r2SCAN gives the (010) surface of Cd4HgS3Se2 (R3m) (4.2 Å film) an E<sub>surf</sub> of 0.31 J m⁻².

PBEsol predicts that a (100) slab of NiCaO<sub>3</sub> (I4/mcm, tetragonal) (5.0 Å thick) has an E<sub>surf</sub> of 0.84 J m⁻².